Calculated properties

Se1 Sn3 Te2 (space group Immm) by r²SCAN => atomic volume 30.6 Å³ per atom
Rh5Cu (space group P4/mmm), at 4 GPa by r2SCAN+rVV10 => atomic volume 13.1 Å³ per atom